First-principles data

compound & space group & system & functional & smallest direct quasiparticle gap from G0W0 on top of HSE06, including SOC [eV] & Eg^dir − Eg (HSE06+G0W0, with SOC) [eV] \\
\hline
beta-NaFeO2-type CdGeN2 & - & start: HSE06 & G0W0@HSE06 (with r2SCAN's spin-orbit coupling added) & 2.64 & 0.01 \\
smithsonite (ZnCO3) & R-3c & start: HSE06 & G0W0@HSE06 (with r2SCAN's spin-orbit coupling added) & 8.34 & 0.89 \\
Ba3Sb2O6 & P-1, triclinic & start: HSE06 & G0W0@HSE06 (with r2SCAN's spin-orbit coupling added) & 5.00 & 0.04 \\
kyawthuite (BiSbO4) & - & start: HSE06 & G0W0@HSE06 (with r2SCAN's spin-orbit coupling added) & 4.87 & 0.04 \\